| Compound | Space group | Functional | Conduction-band density-of-states effective mass [mₑ] | Effective density of states in the conduction band at 300 K [per cm³] | Energy separation to the next conduction band of the same spin [eV] | Spin splitting between the conduction band edges [eV] | Hole effective mass mp* [mₑ] | Hole density-of-states effective mass [mₑ] |
|---|---|---|---|---|---|---|---|---|
| K3YPu2O9 | P-3m1, #164 | r2SCAN meta-GGA | 18 | 1.9e+21 | 0.00 | 0.04 | 12 | 8.4 |